| formula | case | method | remark | result |
|---|---|---|---|---|
| AlO* + * → Al* + O* on Ru(0001), with * a surface site | - | RPBE//rev-vdW-DF2 | this method puts whole depositions too far uphill | reaction energy at infinite separation of the adsorbed species -0.13 eV |
| the reaction Mo(N(CH3)2)2* + O* → Mo(CH3NCH2)(N(CH3)2)* + OH* on Mo(321) | - | rev-vdW-DF2 | this method puts whole depositions too far uphill | reaction energy at infinite separation of the adsorbed species -0.12 eV |
| β-Si3N4(0001) with 6.0 OH/nm² and 6.0 NH/nm² | reaction O-H* + HfCpCl3 → O-Hf(C5H5)Cl2* + HCl (HfCpCl3 = trichloro(cyclopentadienyl)hafnium), 1.50 nm² surface unit cell | HSE06-D3(BJ)//r2SCAN+rVV10 | not checked against measurements; the slab has a lower form | energy of the separated products relative to the separated reactants -0.39 eV |
| hydroxylated α-quartz SiO2(0001) (9.7 geminal silanols/nm²) | etch step (*O)SiF3 + HCl(g) + H2O(g) → *OH + H2O(g) + SiClF3(g) (HCl breaking the last Si-O back bond, with H2O as the proton's relay; once the site has reacted with 1 HF), 1.44 nm² supercell | HSE06-D3(BJ)//r2SCAN+rVV10 with a CCSD(T) cluster correction | not checked against measurements | energy of the separated products relative to the separated reactants 0.78 eV; energy change on forming the adsorbed products from the separated reactants -0.47 eV |
| CH3CH2OH* → CH2CH2OH* + H* on Ir(111) precovered with 11.6 F/nm² | 1.03 nm² surface supercell | r2SCAN+rVV10//rev-vdW-DF2 | not checked against measurements | reaction energy at infinite separation of the adsorbed species -0.18 eV |